Calculated properties

rev-vdW-DF2 run on trigonal Ge₂BiAsTe₅ (P3m1), P3m1 site ordering, fraction of unlike pairs = 40% finished: a-axis length = 4.235 Å, lattice constant c = 17.04 Å, crystallographic density D_x = 6.698 g/cc, average nearest-neighbour interatomic distance = 2.944 Å
PBEsol run on trigonal MoAlGe (P3₂12) finished: a-axis length = 4.804 Å, lattice constant c = 6.665 Å, crystallographic density D_x = 7.314 g/cc, average nearest-neighbour interatomic distance = 2.614 Å, shortest Ge nearest-neighbour distance = 2.612 Å, longest Ge–X distance (X = first-shell neighbor) = 2.788 Å
PBEsol run on simple cubic Ge finished: a-axis length = 2.665 Å, crystallographic density D_x = 6.373 g/cc, average nearest-neighbour interatomic distance = 2.665 Å; vs expt.: Ge (Fd-3m): density 5.4 g/cm³ (single crystal, 298 K)
r2SCAN run on rhombohedral Ca₂SrP₂O₈ (R3̄m), uniaxial [0001] strain of +3.6% finished: a-axis length = 5.238 Å, lattice constant c = 19.74 Å, crystallographic density D_x = 3.800 g/cc, average nearest-neighbour interatomic distance = 1.756 Å, shortest O nearest-neighbour distance = 1.539 Å, longest O–X distance (X = first-shell neighbor) = 1.543 Å
r²SCAN+D3(BJ) run on rhombohedral Ca₂P (R3̄m), biaxial ε_∥ = -0.5%, (0001) plane finished: a-axis length = 4.176 Å, lattice constant c = 20.26 Å, crystallographic density D_x = 1.809 g/cc, average nearest-neighbour interatomic distance = 2.817 Å, shortest P nearest-neighbour distance = 2.817 Å, longest P–X distance (X = first-shell neighbor) = 2.817 Å
PBEsol run on InGaAs2 (Cm), -3% biaxial strain in the (001) plane finished: a-axis length = 17.52 Å, b = 4.027 Å, lattice constant c = 8.502 Å, crystallographic density D_x = 5.701 g/cc, average nearest-neighbour interatomic distance = 2.468 Å, shortest In nearest-neighbour distance = 2.560 Å
LDA run on cubic SrTiO3 (Pm-3m) finished: a-axis length = 3.854 Å, crystallographic density D_x = 5.322 g/cc, average nearest-neighbour interatomic distance = 2.087 Å, shortest Ti nearest-neighbour distance = 1.927 Å, longest Ti–X distance (X = first-shell neighbor) = 1.927 Å; vs expt.: a = 3.9 Å (cubic perovskite, ceramic, 298 K, powder XRD), density 5.123 g/cm³ (298 K)
PBEsol run on orthorhombic Mg₁₀AlAs (Amm2) finished: a-axis length = 10.18 Å, b = 3.185 Å, lattice constant c = 15.70 Å, crystallographic density D_x = 2.251 g/cc, average nearest-neighbour interatomic distance = 2.995 Å
PBEsol run on tetragonal AuCu₂AsS₄ (P4̄2m) finished: a-axis length = 5.404 Å, lattice constant c = 5.246 Å, crystallographic density D_x = 5.715 g/cc, average nearest-neighbour interatomic distance = 2.293 Å
r2SCAN run on orthorhombic ordered Si₁.₅Ge₀.₅C (Imm2), biaxial ε_∥ = -1%, (001) plane finished: a-axis length = 3.206 Å, b = 10.02 Å, lattice constant c = 4.841 Å, crystallographic density D_x = 3.864 g/cc, average nearest-neighbour interatomic distance = 1.980 Å, shortest Si nearest-neighbour distance = 1.913 Å
r2SCAN run on rutile-type CaBr₂ finished: a-axis length = 6.813 Å, lattice constant c = 4.367 Å, crystallographic density D_x = 3.275 g/cc, average nearest-neighbour interatomic distance = 2.900 Å, shortest Ca nearest-neighbour distance = 2.900 Å, longest Ca–X distance (X = first-shell neighbor) = 2.909 Å; vs expt.: CaBr2 (Pnnm): density 3.35 g/cm³ (298 K)
PBE+D3(BJ) run on monoclinic BiVS₄ (P2/m), biaxial ε_∥ = +3%, (100) plane finished: a-axis length = 5.133 Å, b = 3.613 Å, lattice constant c = 6.782 Å, crystallographic density D_x = 5.136 g/cc, average nearest-neighbour interatomic distance = 2.435 Å, shortest S nearest-neighbour distance = 2.339 Å